Q: What does PBEsol on HSE06 geometries give for a Tc-for-Ti substitution in rutile TiO2 in P42/mnm (charge -1, spin 1, about D2h symmetry, nucleus: O with 3 Ti at 1.92 to 2.02 Å, 3.5 Å from the atom with the most spin, mean of 4 alike)?
A: The ¹⁷O A_iso is 0.45 MHz, the ¹⁷O anisotropic hfi parameter (A∥ − a)/2 is -0.12 MHz, the ¹⁷O NQCC is 1.09 MHz and the N↑ − N↓ in the atom's Voronoi cell is -0.001 electrons.

Task: estimate the DFT-HSE06 result for O_i in the interfacial region of SiO2 on Si(110) (interface 2, 5.7 Å into a-SiO2, bonds to 1 H + 1 O (q = 0) and to 1 H + 1 Si (q = -2)) (remark: one site in one model; the defect moves or rebonds away from this site; this method missed its lab check).
Answer: A_iso(17O) of the atom with the highest spin population, q = -1 -41.1 MHz

Task: estimate the transition-state theory on ωB97M-V//r²SCAN+rVV10 result for the reaction SiH2Cl* + H* → SiH2* + HCl(g) (elimination from an adsorbed fragment; the group's Cl leaves with the other site's H, and its Si atom bonds to that site) at an atom of a step's edge and a top atom bonded to it (Si-SiH2Cl and C-H) on otherwise H-covered 4H-SiC(000-1) with bilayer steps (2.62 nm² cell) (remark: not checked against measurements; the products lie above the transition state).
Answer: log10(k/s⁻¹) at 1100 °C 2.0, log10(k/s⁻¹) at 1350 °C 3.7 and log10(k/s⁻¹) at 1600 °C 4.9

Task: estimate the DFT-HSE06 result for a Hg-for-Sn substitution in tetragonal rutile SnO2 (energetically preferred configuration in each charge state) (remark: not checked against measurements).
Answer: trap level Et − Ev (0/+) 0.58 eV, pressure dependence of the (+1/0) level above EV, d(ET − EV)/dP 22 meV/GPa and pressure derivative of the (+1/0) level depth below the conduction-band minimum 33 meV/GPa

Task: estimate the TASK on r²SCAN geometries result for Al-site-doped AlN (P63mc, [Sn]/([Sn]+[Al]) = 6.25%, N_Sn = 3.0×10²¹ cm⁻³) (neutral dopants arranged periodically, fixed undoped r2SCAN cell, without spin-orbit interaction) (remark: not checked against measurements; its carriers are neither clearly free nor bound).
Answer: mean energy of the majority-spin Sn p level in the conduction band (above the valence band edge) 6.09 eV, bottom of the majority-spin Sn p level in the conduction band (above the valence band edge) 5.66 eV, top of the majority-spin Sn p level in the conduction band (above the valence band edge) 6.96 eV, filling of the majority-spin Sn p level in the conduction band 0.0 % and share on Sn of the majority-spin Sn p level in the conduction band 37 %

Q: What does DFT-HSE06 give for a Ni-for-Y substitution in cubic Y2O3 (at the Y site with 6 O neighbors (average distance 2.28 Å), spin moment 1 μB in the 0 charge state and 2 μB in the -1 charge state) (remark: the host also self-traps holes; from an extrapolated curve; such barriers missed their lab check, and real ones can be far lower)?
A: The classical hole trapping barrier from configuration-coordinate potential energy curves, defect charge -1 before capture is 0.01 eV and the non-radiative hole-capture barrier by Marcus theory, starting from charge state -1 is 0.00 eV.

Task: estimate the PW6B95-D3(BJ)//ωB97X-D3(BJ) result for the gas-phase reaction CpRh(C2H4)2 + CH3SH → Rh(C2H4)2(CH3S) + C5H6 (remark: the same calculation in ωB97M-V missed its lab check on activation energies; the saddle lies below the separated products; part of the path wasn't followed, so the barrier may be higher).
Answer: activation enthalpy ΔH‡ at 298 K for the singlet pathway from isolated reactants 98.3 kJ/mol

Task: estimate the rev-vdW-DF2//r²SCAN+rVV10 result for the reaction O-AlMe(OiPr)* + O3 → O-AlMe(OCMe2-OOOH)* (oxidant's insertion; following O-H* + AlMe2(OiPr) → O-AlMe(OiPr)* + CH4; the grafted Al is bonded to one O and one OH of the surface) on α-phase Al2O3(0001) surface after hydroxylation, with an areal density of bridging OH of 15.3 nm⁻² (1.37 nm² slab cell) (remark: not checked against measurements).
Answer: reaction energy relative to the separated reactants -2.23 eV and energy change from the separated reactants to the product, at the best site located -2.38 eV